Q: What does HSE06 hybrid DFT give for CoPtSi$_4$ (P4/mmm) (at 9 GPa)?
A: The N(E) within ~0.2 eV of E$_F$ is 0.198 states/eV per atom.

Task: estimate the r²SCAN+SOC result for V$_4$GaSiC$_2$ (P$\bar{6}$m2).
Answer: N(E) within ~0.2 eV of E$_F$ 0.487 states/eV per atom

Task: estimate the r2SCAN meta-GGA result for Hf2Nb3N4 (P-3m1).
Answer: N(E) within ~0.2 eV of E$_F$ 0.333 states/eV per atom

Task: estimate the r2SCAN meta-GGA result for CSi$_7$ (Pm).
Answer: N(E) within ~0.2 eV of E$_F$ 0.050 states/eV per atom

Task: estimate the r²SCAN+SOC result for Au3In (P4/mmm).
Answer: N(E) within ~0.2 eV of E$_F$ 0.355 states/eV per atom and mean carrier speed at the Fermi energy 10.06 10⁵ m/s

Q: What does r2SCAN meta-GGA give for Hg2Mn3S2Te3 (R3m) (on the lattice of Hg2Zn3S2Te3)?
A: The N(E) within ~0.2 eV of E$_F$ is 0.051 states/eV per atom, the spin polarization near the Fermi level is 50.98 % and the maximum local spin moment is 4.501 μ_B.

Q: What does r2SCAN meta-GGA give for Mo$_6$Sn$_2$O (Fm$\bar{3}$m)?
A: The N(E) within ~0.2 eV of E$_F$ is 0.905 states/eV per atom.

Q: What does MS-B86bl give for Ba$_2$CoGa (R3m) (+1% uniaxial strain along [11-20])?
A: The N(E) within ~0.2 eV of E$_F$ is 1.207 states/eV per atom, the elastic strain energy is -0.022 meV atom⁻¹ and the uniaxial stress (tension positive) is 0.070 GPa.

Q: What does HSE06 hybrid DFT give for Sr$_3$BiO (Pm$\bar{3}$m)?
A: The N(E) within ~0.2 eV of E$_F$ is 0.453 states/eV per atom.

Q: What does DFT-LDA give for SrPdSb (P$\bar{6}$m2) (+1% uniaxial strain along [1-100])?
A: The N(E) within ~0.2 eV of E$_F$ is 0.503 states/eV per atom, the mean carrier speed at the Fermi energy is 5.846 10⁵ m/s, the elastic strain energy is 0.820 meV atom⁻¹ and the uniaxial stress (tension positive) is 0.994 GPa.

Task: estimate the HSE06 hybrid DFT result for Nb$_2$VSi$_2$ (P4/mbm).
Answer: N(E) within ~0.2 eV of E$_F$ 0.461 states/eV per atom

Task: estimate the r²SCAN+SOC result for Lu$_4$N$_3$ (I4/mmm) (on the lattice of Y4N3).
Answer: N(E) within ~0.2 eV of E$_F$ 0.344 states/eV per atom

Task: estimate the DFT (PBEsol) result for BaHgGa$_2$Al (I$\bar{4}$m2) (on the lattice of BaZnGa2Al).
Answer: N(E) within ~0.2 eV of E$_F$ 0.272 states/eV per atom

Q: What does r2SCAN meta-GGA give for Mg$_3$Sc$_4$Rh (P4/mmm)?
A: The N(E) within ~0.2 eV of E$_F$ is 0.813 states/eV per atom and the maximum local spin moment is 0.234 μ_B.

Q: What does HSE06 hybrid DFT give for InAl$_3$N$_3$Sb (P3m1)?
A: The N(E) within ~0.2 eV of E$_F$ is 0.136 states/eV per atom.

Q: What does r²SCAN+SOC give for BaLu$_2$As$_2$ (I4/mmm)?
A: The N(E) within ~0.2 eV of E$_F$ is 0.810 states/eV per atom.

Task: estimate the rev-vdW-DF2 result for NbS (P-6m2) (-2% biaxial strain in the (10-10) plane).
Answer: N(E) within ~0.2 eV of E$_F$ 0.598 states/eV per atom, mean carrier speed at the Fermi energy 5.728 10⁵ m/s, elastic strain energy 14.02 meV atom⁻¹ and mean in-plane stress σ$_∥$ (positive = tensile) -7.413 GPa

Q: What does rMS-RPBEl give for LaCr$_2$Si$_2$C (P4/mmm) (-0.5% uniaxial strain along [001])?
A: The N(E) within ~0.2 eV of E$_F$ is 0.548 states/eV per atom, the elastic strain energy is 0.302 meV atom⁻¹ and the uniaxial stress (tension positive) is -1.392 GPa.

Task: estimate the r2SCAN meta-GGA result for CSi4 (C2/m).
Answer: N(E) within ~0.2 eV of E$_F$ 0.059 states/eV per atom, G$_{Hill}$ 90.02 GPa, polycrystalline Young's modulus (Hill) 216.6 GPa, Voigt-Reuss-Hill Poisson ratio ν$_{VRH}$ 0.203, Vickers hardness (empirical model) 13.59 GPa and longitudinal sound velocity v$_l$ (polycrystalline) 9.577 km s⁻¹

Task: estimate the DFT (PBEsol) result for ReRu$_2$ (P6$_3$/mmc).
Answer: N(E) within ~0.2 eV of E$_F$ 0.744 states/eV per atom, G$_{Hill}$ 215.0 GPa, polycrystalline Young's modulus (Hill) 538.1 GPa, elastic tensor component C$_{11}$ 638.5 GPa, elastic tensor component C$_{12}$ 225.7 GPa and elastic tensor component C$_{13}$ 201.8 GPa

Task: estimate the mBEEF result for IrPtCu$_2$Al$_4$ (Cmm2).
Answer: N(E) within ~0.2 eV of E$_F$ 0.266 states/eV per atom

Q: What does HSE06 hybrid DFT give for TiGaB (P$\bar{6}$m2) (+0.5% biaxial strain in the (0001) plane)?
A: The N(E) within ~0.2 eV of E$_F$ is 0.107 states/eV per atom, the elastic strain energy is 0.929 meV atom⁻¹ and the mean in-plane stress σ$_∥$ (positive = tensile) is 2.350 GPa.

Task: estimate the HSE06 hybrid DFT result for Ag4IrCu (I422) (on the lattice of Mg4IrCu).
Answer: N(E) within ~0.2 eV of E$_F$ 0.268 states/eV per atom

Q: What does r2SCAN meta-GGA give for La6Al2O (Fm-3m)?
A: The N(E) within ~0.2 eV of E$_F$ is 0.911 states/eV per atom.